Calculated properties

MgRu30Zn4Si (space group P-1) by DFT-r2SCAN => cell volume per atom 13.6 Å3/atom